Task: estimate the LAK result for a neutral phosphorus-site vacancy (V<sub>P</sub>) (site 4 of 5) in a sheet of AsP<sub>5</sub> (As-rich limit, 30-atom supercell) (remark: doubtful: it includes the strain energy of another functional's geometry).
Answer: defect formation enthalpy ΔH<sub>f</sub> 1.63 eV

Q: What does HSE06 hybrid DFT give for a (11-20)-oriented Mg<sub>4</sub>Pt<sub>2</sub>GaGe surface (space group P-6m2, hexagonal) (t<sub>film</sub> = 6.5 Å)?
A: The computed bandgap is 0.00 eV.

Task: estimate the r2SCAN meta-GGA result for a (100)-oriented CaPdBi surface (space group Pnma, orthorhombic) (t<sub>film</sub> = 11.1 Å) (remark: doubtful: the cells may differ in a second way, such as a distortion that only some of them made, so their differences needn't come from the stated change).
Answer: DOS within ~0.2 eV of E<sub>F</sub> 0.458 states/eV per atom

Task: estimate the r2SCAN meta-GGA result for Zr<sub>3</sub>O (space group P6<sub>3</sub>22, hexagonal).
Answer: DOS within ~0.4 eV of E<sub>F</sub> 0.628 states/eV per atom

Task: estimate the r2SCAN meta-GGA result for Co substituting for Al in Ag2Al2Se3Te (space group C2) (12.5% Co) (remark: doubtful: the moment doesn't fit the electron count, so bands are partly filled on this k-mesh).
Answer: total magnetic moment per cell 3.452 μ_B and largest atomic spin magnetic moment 2.371 μ_B

Q: What does DFT-LDA give for an isolated sheet of ScTeSe<sub>4</sub> (space group C2/m, monoclinic) (2-layer stack)?
A: The computed bandgap is 0.00 eV.

Q: What does r2SCAN+rVV10 give for the (100) surface of CoNi2Zn (space group I4/mmm) (7.1 Å film)?
A: The DOS within ~0.2 eV of E<sub>F</sub> is 0.691 states/eV per atom and the largest atomic spin magnetic moment is 2.049 μ_B.

Q: What does MS-PBEl give for Zr<sub>3</sub>RhCu<sub>2</sub>Al<sub>3</sub> (space group P-62m, hexagonal)?
A: The DOS within ~0.4 eV of E<sub>F</sub> is 0.737 states/eV per atom.

Task: estimate the DFT (PBEsol) result for Mg<sub>4</sub>Zr<sub>4</sub>Pd<sub>3</sub>AuIn<sub>4</sub> (space group P-43m, cubic) (remark: doubtful).
Answer: DOS within ~0.4 eV of E<sub>F</sub> 0.419 states/eV per atom

Task: estimate the DFT (PBEsol) result for WRhNi<sub>4</sub> (space group F-43m, cubic).
Answer: atomic volume 11.5 Å³/atom

Q: What does r2SCAN meta-GGA give for copper-site zinc (Zn<sub>Cu</sub>) (site 2 of 4) in Y<sub>3</sub>Cu<sub>8</sub>Ga (space group Cm, monoclinic) (sublattice concentration 1/24)?
A: The unit-cell parameter a is 8.885 Å, the cell length b is 5.132 Å, the c-axis lattice parameter is 8.891 Å, the mean dopant-site bond length (CN = 6) is 2.601 Å and the ΔV/V (per-atom volumes) is 0.581 %.

Task: estimate the DFT (PBEsol) result for Si substituting for Sn (site 3 of 3) in Ru5Sn7 (space group I4mm) (1 in 21).
Answer: substitution energy E<sub>sub</sub> -0.12 eV